Calculated properties

transition-state theory on r²SCAN+rVV10 run on α-cristobalite SiO₂(101) with single silanols (one OH per surface Si) at 4.9 per nm², reaction O-Mn(EtCp)* + N2H4 → O-Mn(NHNH2)* + EtCpH (co-reactant's ligand exchange; following O-H* + Mn(EtCp)2 → O-Mn(EtCp)* + EtCpH; the grafted Mn is bonded to one O and one OH of the surface), cell cross-section 1.63 nm² parallel to the surface (remark: this method missed its lab check on barriers; the products lie above the transition state) finished: log10 of the rate constant of crossing the barrier in s⁻¹ (from the adsorbed state, 400 °C) = 5.8